Simulation summary

Calculations on Al2SeS (#160) with PBE+D3(BJ) (remark: doubtful) yield a unit cell dimension c of 23.99 Å.